First-principles data

compound	space group	theory	result
yttrium sesquitelluride (Y₂Te₃)	C2/m, No. 12	r²SCAN+rVV10	formation energy from the elements -1.68 eV per atom
AlPd₆Te	P4/mmm, No. 123	DFT (r2SCAN)	reflectance at 450 nm 61 %; reflectance at 550 nm 62 %; reflectance at 633 nm 63 %; reflectance at 650 nm 63 %